Calculations on rhombohedral Al2AgCu4 [No. 160] with EAM (force field) (remark: without LO-TO splitting) yield a highest phonon wavenumber at q = 0 (without LO–TO splitting) of 273 cm-1.

With GFN1-xTB (tight binding), we obtain for GeC [P3m1] (at 5 GPa) (remark: without LO-TO splitting) a highest phonon wavenumber at q = 0 (without LO–TO splitting) of 710 cm-1.